Task: estimate the DFT-HSE06 result for marcasite-type NaO₂.
Answer: calculated band gap 2.64 eV